First-principles data

[rVV10] CH7P7O4 (space group Pc): shortest bond length from P to its first coordination sphere = 1.420 angstrom, longest P bond length in the first coordination shell = 2.281 angstrom
[DFT-HSE06] In2Sc2P3F3 (space group C2, no. 5): shortest bond length from P to its first coordination sphere = 2.441 angstrom, longest P bond length in the first coordination shell = 2.703 angstrom
[DFT-HSE06] Be3MgGe4P8 (space group C2, no. 5): shortest bond length from P to its first coordination sphere = 2.152 angstrom, longest P bond length in the first coordination shell = 2.430 angstrom
[DFT-HSE06] Ga3Al3Sb2PAs3 (space group Cm): shortest bond length from P to its first coordination sphere = 2.359 angstrom, longest P bond length in the first coordination shell = 2.435 angstrom
[DFT-PBEsol] Ga3In3P2Sb4 (space group Cm): shortest bond length from P to its first coordination sphere = 2.438 angstrom, longest P bond length in the first coordination shell = 2.633 angstrom
[DFT-HSE06] CdMgCa4P2As2 (space group Cm, no. 8): shortest bond length from P to its first coordination sphere = 2.531 angstrom, longest P bond length in the first coordination shell = 2.948 angstrom
[DFT-r2SCAN] CrV3P4 (space group Pm): shortest bond length from P to its first coordination sphere = 2.297 angstrom, longest P bond length in the first coordination shell = 2.786 angstrom
[DFT-r2SCAN] tantalum titanium phosphide TaTi3P4 (space group C2, no. 5): shortest bond length from P to its first coordination sphere = 2.490 angstrom, longest P bond length in the first coordination shell = 2.556 angstrom
[DFT-r2SCAN] TaNb3As2P2 (space group C2): shortest bond length from P to its first coordination sphere = 2.528 angstrom, longest P bond length in the first coordination shell = 2.569 angstrom
[DFT-r2SCAN] TiCaP2O8 (space group C2/m, no. 12): shortest bond length from P to its first coordination sphere = 1.496 angstrom, longest P bond length in the first coordination shell = 1.555 angstrom
[DFT-r2SCAN] Ga3BN3P (space group Cm, no. 8): shortest bond length from P to its first coordination sphere = 1.939 angstrom, longest P bond length in the first coordination shell = 1.939 angstrom
[DFT-r2SCAN] Ga2Al6P6BiSb (space group Cm): shortest bond length from P to its first coordination sphere = 2.362 angstrom, longest P bond length in the first coordination shell = 2.422 angstrom